Q: What does r2SCAN + T-matrix and Boltzmann transport give for Ca on Si's site in 3C-SiC (F-43m) (charge +1, 3 unpaired electrons, no free-carrier scattering, 1e20 defects/cm³) (remark: this method missed its lab check on dopants that give free carriers; leaves out scattering by the defect's spin or reorientation)?
A: The avg. phonon-defect scattering rate (ΔM only, f = 2 THz) is 0.012 ns⁻¹, the avg. phonon-defect scattering rate (ΔM only, f = 3 THz) is 0.071 ns⁻¹, the avg. phonon-defect scattering rate (ΔM only, f = 4 THz) is 0.27 ns⁻¹, the avg. phonon-defect scattering rate (ΔM only, f = 6 THz) is 2.3 ns⁻¹, the avg. phonon-defect scattering rate (ΔM only, f = 8 THz) is 17 ns⁻¹ and the avg. phonon-defect scattering rate (ΔM only, f = 12 THz) is 20 ns⁻¹.